First-principles data

Q: What does r2SCAN+rVV10 give for a free-standing ZrO$_{2}$ slab (parent phase: monoclinic P21/c, orientation: (100), cation layers: 6) (at -1.5% biaxial strain, bare) (remark: not checked against measurements; the k-mesh can miss a band edge)?
A: The VBM depth below the mean vacuum level of the two faces is 7.53 eV, the χ (mean of both faces) is 3.44 eV and the calculated VBM–CBM gap (counting any surface states) is 4.1 eV.

Task: estimate the DD-PBE0 on HSE06 geometries result for Ag on Si's site in α-quartz SiO2 (P3221) (charge -2, spin 1/2, about C2 symmetry, nucleus: O with 2 Si at 1.62 to 1.65 Å, 4.43 Å from the atom with the most spin, mean of 2 alike).
Answer: ¹⁷O hyperfine coupling (A$_{xx}$ + A$_{yy}$ + A$_{zz}$)/3 -1.92 MHz, anisotropic ¹⁷O hyperfine coupling constant b (A∥ = a + 2b) -1.42 MHz, ¹⁷O C$_{Q}$ -4.89 MHz and spin-up minus spin-down electron count in the atom's Voronoi cell 0.007 electrons

Q: What does r2SCAN+rVV10 give for the reaction MoCl5 → MoCl5* (between the inhibitors) at a full inhibitor layer of ethanol (bound by EtOH → C2H5O* + ½ H2; 5.7 per nm²) on Ru (0001), bare (1.57 nm² cell) (remark: not checked against measurements; the inhibitors move aside, over an unknown barrier)?
A: The ΔE, separated reactants → adsorbed products is -3.09 eV.

Q: What does ωB97M-V//ωB97X-D3(BJ) give for the gas-phase dissociation CuCp(C2Me2) → CuCp + MeC≡CMe (C2Me2: 2-butyne) (remark: not checked against measurements)?
A: The ΔE$_{diss}$(0 K) is 1.57 eV.

Task: estimate the rev-vdW-DF2 result for WOI$_{3}$ (Pnnm) (remark: not checked against measurements; open d shells are described poorly without a U).
Answer: harmonic-phonon ΔH$_{f}$ at 298 K relative to W(s), O$_{2}$(g) at 1 bar and I2(g) at 1 bar -0.929 eV per atom

Task: estimate the transition-state theory with Eckart tunneling on PW6B95-D3(BJ)//ωB97X-D3(BJ) result for the gas-phase abstraction Ru(CH2CHCHCH2)(PhEt) + Cl → Ru(cyclo[C(CH2CH2)CHCHCHCHCH])(CH2CHCHCH2) + HCl (PhEt: ethylbenzene) (remark: not checked against measurements; the pair may be trapped as a complex).
Answer: base-10 logarithm of the limiting high-pressure rate constant k$_{∞}$ in cm³ molecule⁻¹ s⁻¹ at 100 °C -9.8, base-10 logarithm of the limiting high-pressure rate constant k$_{∞}$ in cm³ molecule⁻¹ s⁻¹ at 200 °C -10.2, base-10 logarithm of the limiting high-pressure rate constant k$_{∞}$ in cm³ molecule⁻¹ s⁻¹ at 300 °C -10.5 and base-10 logarithm of the limiting high-pressure rate constant k$_{∞}$ in cm³ molecule⁻¹ s⁻¹ at 400 °C -10.7

Q: What does PBEsol ΔSCF on r2SCAN+rVV10 geometries give for a C atom (bonded to 3 H and N; one of 4 alike) of intact adsorbed SiH2(NMe2)2 on amorphous Al$_{2}$O$_{3}$ bearing 7.2 OH groups per square nanometer (coverage 0.90 per nm²) (remark: its lab check passed, but had no case like this; one small patch, and a learned potential made the glass; the surface is metastable, as it has a lower form)?
A: The binding energy E$_{b}$ of the carbon 1s level with respect to the vacuum level of the surface without adsorbates (calibrated to one measured line) is 291.00 eV.

Task: estimate the DD-PBE0 on HSE06 geometries result for a Ge monovacancy complexed with H at an interstitial site in argutite (GeO$_{2}$) (charge -2, spin 1/2, about Cs symmetry).
Answer: total germanium spin population -0.02 electrons, total hydrogen spin population 0.00 electrons and total oxygen spin population 1.02 electrons

Q: What does HSE06 on r2SCAN geometries give for an O atom (neighbours Ga at 1.93 Å (which has 5 O), Zn at 2.01 Å (4 O), In at 2.17 Å (6 O), In at 2.28 Å (5 O); 2.52 Å from the defect) at an O vacancy holding two H (charge 0; as two H on metals; the missing O was bonded to 3 In and 1 Zn; nearest metals Zn at 2.1 Å, In at 2.2 Å, In at 2.3 Å, In at 2.5 Å and Zn at 3.1 Å) in amorphous InGaZnO_x (In/Ga/Zn molar ratio 4/2/3) (remark: such values missed their lab check; a learned potential made the glass; the sign means little, as η is near 1)?
A: The C_Q (e²qQ/h) of ¹⁷O is 2.24 MHz and the quadrupole asymmetry parameter η is 0.79.

Task: estimate the r²SCAN result for Be at an interstitial site in diamond cubic Si (Fd$\bar{3}$m) (charge +2, Td symmetry).
Answer: average distance between the defect Be and its 4 neighbouring Si atoms in a supercell of 64 lattice sites sampled at a single k-point 2.404 Å and net spin magnetic moment 0 Bohr magnetons

Task: estimate the rev-vdW-DF2 result for Sn(tBu)(NMe2)3 adsorbed on bare Cu(111) (coverage 0.67 per nm², reacted: split into SnC8H21N2 (on Cu) and C2H6N (on Cu), 1 Sn-N and 1 C-H bonds opened and 1 N-H bond formed) (remark: the same calculation in r2SCAN+rVV10 missed its lab check; other products may be lower).
Answer: reactive adsorption energy relative to the gas-phase molecule (negative = exothermic) -2.35 eV

Task: estimate the DD-r2SCAN result for C at the O position in ferroelectric orthorhombic HfO$_{2}$ (in its lowest form at each charge) (remark: not checked against measurements).
Answer: lowest principal value of the elastic dipole tensor for q = -2, E$_{F}$ = E$_{VBM}$ (positive = expansive) 6.3 eV, middle principal elastic dipole moment at charge -2, Fermi level at VBM (sign convention: positive expands the crystal) 15.4 eV and highest elastic dipole principal value for the defect with charge -2, Fermi level at the top of the valence band (expansion positive) 16.6 eV

Q: What does PBEsol give for a cluster of 4 Fe atoms on graphene (lowest form found, unreacted with the surface) (remark: the same calculation in r2SCAN+rVV10 missed its lab check)?
A: The E$_{b}$ = [n E$_{adatom}$/slab − E$_{cluster}$/slab − (n − 1) E$_{slab}$]/n is 1.57 eV, the energy to remove one atom from the cluster as an isolated adatom is 2.55 eV, the formation energy per metal atom (reference: bulk metal) is 2.64 eV, the mean adsorption energy per atom relative to free atoms (positive = exothermic) is 3.02 eV and the reaction energy for dissociation into adsorbed fragments of 2 and 2 atoms is 3.87 eV.

Task: estimate the RPBE//rev-vdW-DF2 result for the (112) surface of MoSi$_{2}$ (I4/mmm) (outer planes as cut: Si/Mo/Si/Si at depths of 0.0/0.6/1.3/2.0 Å, axes: 3.2 × 3.2 × 7.9 Å) (remark: not checked against measurements).
Answer: vacuum work function 4.6 eV
In the lab, MoSi2 (I4/mmm) shows a work function of 4.73 eV.

Task: estimate the rev-vdW-DF2 result for the elementary step C$_{2}$H$_{4}$* → 2CH$_{2}$* on silicon-terminated PtSi(011) (indexed with b < a < c).
Answer: r‡(C–C), breaking bond 2.93 Å, transition-state imaginary-mode wavenumber with immobile slab atoms, sign dropped 282 cm^-1, q$_{ads}$(TS), net Bader charge -1.50 e and ZPE(TS) − ZPE(reactant state) -0.18 eV

Task: estimate the HSE06-D3(BJ) on r2SCAN+rVV10 geometries result for a bilayer of WSSe (S-W-Se from the bottom) on WSSe (Se-W-S from the bottom) midway between AbA BcB and AbA CaC stacking (sites lettered from the bottom, anions in capitals) (remark: not checked against measurements; sensitive to the layer spacing, which this method didn't relax).
Answer: ΔE relative to AbA BcB stacking 26.43 meV per unit cell

Task: estimate the HSE06 result for F_O in the TiN(001)–m-ZrO$_{2}$(010)–TiN(001) capacitor stack with 5.5 surplus O per nm² (10.0 Å from the electrode's outer plane at interface 1, in the monoclinic ZrO2, at a site bonded to 3 Zr, 9.2×10¹³ per cm²) (remark: one site in one model).
Answer: defect charge state with E$_{F}$ aligned to the electrode Fermi level 1 e, electron transfer to the electrode from the defect (QTAIM/Bader), number of electrons 0.38, minimum bond length at the F atom (F–Zr bond) 2.18 Å and fluorine Bader charge -0.82 e

Task: estimate the PBEsol (partly with r2SCAN force constants) + T-matrix and Boltzmann transport result for Mg at the Si position in β-Si$_{3}$N$_{4}$ (charge -2, no free-carrier scattering, 1e20 defects/cm³) (remark: the same calculation in r2SCAN missed its lab check on dopants that give free carriers; the defect's scattering is probably a little low; this method makes the pure crystal's conductivity far too high).
Answer: in-plane (⊥ c) lattice thermal conductivity at room temperature 66.4 W m-1 K-1 and κ$_{ph}$(300 K) along c 124 W m-1 K-1

Task: estimate the LAK ΔSCF on r2SCAN geometries result for an N atom (bonded to 5 Ti at 1.98 to 2.29 Å; 1.9 Å from the defect's centre; 0.7 Å into the electrode from the electrode's outer plane that the polarization points towards) at interstitial H (2.6 Å into the electrode from the electrode's outer plane that the polarization points towards) in a stack of orthorhombic Hf0.5Zr0.5O2 between TiN(111) electrodes with 5.6 more O per nm² (remark: atoms' shifts narrowly missed their lab check; one small model of the interface; the oxide has a head-to-head domain wall).
Answer: N 1s binding energy relative to the Fermi level, calibrated to one measured line 397.08 eV and N 1s XPS chemical shift from the mean line of the electrode interior in the defect-free stack 0.18 eV

Task: estimate the CCSD(T)//ωB97X-D3(BJ) result for the gas-phase ion-pair formation e⁻ + Si(vinyl)Cl2 → SiCl2⁻ + C2H3⁺ + e⁻ (remark: not checked against measurements).
Answer: minimum energy thermochemically required for the reaction at 0 K 9.81 eV

Q: What does PBEsol give for Ti at the Ta position in theta-TaN (P$\bar{6}$m2) (remark: a doubtful electronic state; not checked against measurements)?
A: The change in defect formation energy at -1.5% volumetric strain under hydrostatic deformation is -65 meV, the change in defect formation energy at +1.5% volumetric strain under hydrostatic deformation is 57 meV, the formation energy relative to the unstrained crystal at -2% biaxial strain in the (001) plane is -122 meV, the formation energy relative to the unstrained crystal at +2% biaxial strain in the (001) plane is 71 meV, the ΔE$_{f}$ at -1% strain under uniaxial stress along [100] is -15 meV and the ΔE$_{f}$ at +1% strain under uniaxial stress along [100] is 19 meV.

Task: estimate the LAK on r2SCAN geometries result for an O atom (bonded to 1 In and 2 Ga; 2.53 Å from the defect) at an O vacancy (charge +2; the missing O was bonded to 2 Ga and 1 Zn; nearest metals Ga at 2.5 Å, Ga at 2.9 Å, Zn at 3.0 Å, Ga at 3.6 Å and In at 3.8 Å) in amorphous InGaZnO$_{4}$ with a low mass density of 4.75 g cm⁻³ (remark: such values missed their lab check; a learned potential made the glass).
Answer: C_Q (e²qQ/h) of ¹⁷O 5.09 MHz

Q: What does B2GP-PLYP-D3(BJ)//ωB97X-D3(BJ) give for gaseous [NbF5]2 (name: niobium pentafluoride dimer) (remark: not checked against measurements)?
A: The vertical IP is 15.13 eV, the AIE is 12.97 eV, the vertical electron affinity is 2.11 eV, the adiabatic electron affinity E$_{ea}$ is 2.86 eV and the vertical electron detachment energy of the anion is 3.79 eV.

Task: estimate the r²SCAN result for the H interstitial at the a-SiO$_{2}$/a-InGaZnO$_{4}$ interface, structural model 2 (5.1 Å into the amorphous InGaZnO4 from interface 2, bonded to 1 O at charge +1, bonded to 1 Ga at charge -1) (remark: one site in one model; one charge is only metastable; the same calculation in HSE06 missed its lab check).
Answer: thermodynamic transition level ε(+1/-1) relative to the valence band maximum of amorphous InGaZnO$_{4}$ 2.87 eV